compound & space group & functional & result \\
\hline
ScPtSi & P-62m & r²SCAN & atomic volume 16.2 Å³ per atom \\
Sr3Ni7B2 & R-3m, rhombohedral & r²SCAN & g(EF) 0.22 per eV per atom \\
BaCaAl & I4mm, tetragonal & r²SCAN & λ at the reflectance dip 480 nm; R at the reflectance dip 44 % \\
YFe5P3 & Pnma, orthorhombic & r²SCAN & shear modulus 72.9 GPa; Young's modulus (Y) 184 GPa; Poisson's ratio ν 0.26; crystal density 6.39 g cm⁻³; incompressibility K 125 GPa; universal anisotropy index A^U 0.62 \\
SrFe4O8 & P-1 & r2SCAN+U & calculated energy gap 0.52 eV \\
SrRuF6 & P-1 & HSE & calculated energy gap 2.57 eV \\
Ag5AuTe6 & C2/m, monoclinic & r2SCAN+rVV10 & λ at the reflectance dip 480 nm; R at the reflectance dip 15 % \\
LaZn2Ga2 & I4/mmm, tetragonal & r²SCAN & average La Bader charge 1.47 e; average Zn Bader charge -0.39 e; average Ga Bader charge -0.34 e \\
Fe2PdP & Cmcm & r²SCAN & intraband plasma frequency 1.88 eV; Fermi velocity vF (rms) 2.43 ×10⁵ m/s; ρλ 37.1 ×10⁻¹⁶ Ω m²; minimum plasma energy ħω_p 1.73 eV; highest plasma frequency ωp in any direction 1.99 eV; resistivity × MFP along the best axis 32.9 ×10⁻¹⁶ Ω m² \\
Sc7Ir2Te2 & Imm2, orthorhombic & r²SCAN & lightness (L*) 69; a* 4; b* (CIELAB color) 2; metric chroma C*ab 5 \\
TlCuHfSe3 & Cmcm & r2SCAN shifted to the HSE06 gap & na(589 nm) 3.42; refractive index n along [010] at λ = 589 nm 3.26; index of refraction for c-polarized light (589 nm) 3.83 \\
Pa2ICl8 & C2/m, monoclinic & r2SCAN+rVV10 shifted to the HSE06 gap & refractive index extrapolated to infinite wavelength 2.19; high-frequency dielectric constant 4.79; RI at 589 nm 1.85; optical anisotropy Δn in the long-wavelength limit 0.791; birefringence at a wavelength of 589 nm 0.365; optical absorption edge at 1 μm⁻¹ (direct transitions only) 0.86 eV \\